Simulation summary

- rhombohedral zinc copper tin oxide (ZnCuSn₂O₆) (space group R3): r²SCAN formation energy -1.51 eV per atom
- tetragonal yttrium lutetium aluminum oxide (YLuAl₂O₆) (space group P4/mmm): PBEsol formation energy -3.23 eV per atom